DFT results

r2SCAN gives an O atom (bonded to 2 In and 1 Ga; 3.50 Å from the defect) at an O vacancy (charge +2; the missing O was bonded to 3 In; nearest metals In at 2.3 Å, In at 2.6 Å, In at 2.7 Å, Ga at 2.8 Å and Ga at 3.1 Å) in a-InGaZnO4 obtained at a quenching rate of 3 K ps⁻¹ (remark: such values missed their lab check; a learned potential made the glass) a quadrupole coupling C_Q of ¹⁷O of 4.77 MHz and a field-gradient asymmetry η of 0.37.